Computed values

Q: What does r2SCAN give for orthorhombic diterbium trisulfide (Tb2S3) in Pnma, no. 62?
A: The conduction-band effective mass is 0.39 m0.

Q: What does r2SCAN give for orthorhombic ordered Sr0.5Ca0.5CO3 in Pmc21, no. 26?
A: The conduction-band effective mass is 1.10 m0.